Computed values

Compound	Space group	Case	Method	Remark	Change in unrelaxed cleavage energy per Cd atom with respect to the pristine crystal [eV]	Maximum traction under rigid separation (estimated at the r2SCAN peak-traction opening) [GPa]	Relative change in peak traction compared with the pure crystal, estimated at the r2SCAN peak opening [%]
Cu	Fm-3m	cleavage fracture on a (100) plane decorated with Cd_Cu substitutional defects, Cd coverage 3.92 atoms nm⁻² or 1 per 4 primitive 1×1 cells, no net cell charge, cleavage through a 1.79 Å interlayer gap	PBEsol on rescaled r2SCAN geometries	not checked against measurements	-0.72	21.8	-12.6
Ru	P63/mmc	cleavage fracture on a (0001) plane decorated with Cd_Ru substitutional defects, Cd coverage 3.95 atoms nm⁻² or 1 per 4 primitive 1×1 cells, no net cell charge, cleavage through a 2.13 Å interlayer gap	RPBE on rescaled r2SCAN geometries	not checked against measurements; may be of another magnetic state	-1.69	28.3	-19.0